Simulation summary

With rev-vdW-DF2, we obtain for WTiSe2Te2 (P-6m2) (under biaxial strain of +1.5% in the (0001) plane) an a-axis length of 3.574 Å, a lattice parameter c of 13.08 Å, a crystal density of 7.402 g cm⁻³, an avg. NN distance r_NN of 2.674 Å, a d_min(Ti–first shell) of 2.601 Å and a largest Ti–ligand distance in the first coordination shell of 2.601 Å.
With PBE+U, we obtain for Gd3Pd2SiAs2 (Cmcm) an a-axis length of 4.265 Å, a lattice parameter b of 10.92 Å and a lattice parameter c of 14.49 Å.